Calculated properties

1. L12 AgCu3: r²SCAN+D3(BJ)-ATM average volume per atom 13 Å3/atom
2. monoclinic CuCdSeSO8 (Cm): DFT (PBE) average volume per atom 13 Å3/atom